Calculated properties

When an O vacancy with added OH near the interface of SiO2 on Si0.75Ge0.25(001) strained to Si (0.3 Å from interface 1 on the Si0.75Ge0.25 side) is calculated with HSE06 hybrid DFT (remark: one site in one model; a lower structure may be missing; not checked against measurements), the binding energy (positive if bound) relative to a free OH radical, Fermi level at the VBM of Si0.75Ge0.25 is 4.57 eV, the ΔEb (positive if bound) vs. free •OH, EF = (E_VBM + E_CBM)/2 of Si0.75Ge0.25 is 4.11 eV and the Eb(OH) relative to the isolated OH radical, Eb > 0 if bound, EF = EC of Si0.75Ge0.25 is 3.65 eV.